Computed values

DFT-r2SCAN gives Sc2IrPtIn4 intermetallic (space group Amm2, orthorhombic) a mean Bader basin volume (Sc) of 12.3 Å³, a mean Bader basin volume (Ir) of 25.8 Å³, a mean Bader basin volume (Pt) of 26.0 Å³ and a mean Bader basin volume (In) of 22.0 Å³. DFT-r2SCAN predicts that CaYAg6 intermetallic (space group C2/m, monoclinic) has a mean Bader basin volume (Ca) of 12.9 Å³, a mean Bader basin volume (Y) of 15.2 Å³ and a mean Bader basin volume (Ag) of 22.3 Å³. DFT-r2SCAN predicts that WRu4Al3 (space group I4/mmm) has a mean Bader basin volume (W) of 13.4 Å³, a mean Bader basin volume (Ru) of 20.2 Å³ and a mean Bader basin volume (Al) of 5.1 Å³. r²SCAN+U predicts that CaInPuCl6 (space group P-31c) has a mean Bader basin volume (Ca) of 13.3 Å³, a mean Bader basin volume (In) of 33.3 Å³, a mean Bader basin volume (Pu) of 20.7 Å³ and a mean Bader basin volume (Cl) of 36.5 Å³. r²SCAN+rVV10 predicts that C15H8Br2N2 (space group P-1, triclinic) has a mean Bader basin volume (C) of 10.3 Å³, a mean Bader basin volume (H) of 6.6 Å³, a mean Bader basin volume (N) of 20.9 Å³ and a mean Bader basin volume (Br) of 34.4 Å³. r²SCAN+rVV10 predicts that Sr5Ca2Bi5 (space group C2/m) has a mean Bader basin volume (Sr) of 23.6 Å³, a mean Bader basin volume (Ca) of 17.7 Å³ and a mean Bader basin volume (Bi) of 64.6 Å³. DFT-r2SCAN predicts that Ti6CuAl3 intermetallic (space group P21/m, monoclinic) has a mean Bader basin volume (Ti) of 13.7 Å³, a mean Bader basin volume (Cu) of 18.1 Å³ and a mean Bader basin volume (Al) of 19.9 Å³. DFT-r2SCAN predicts that RbMnH3 (space group P63/mmc) has a mean Bader basin volume (Rb) of 29.6 Å³, a mean Bader basin volume (Mn) of 13.0 Å³ and a mean Bader basin volume (H) of 13.1 Å³.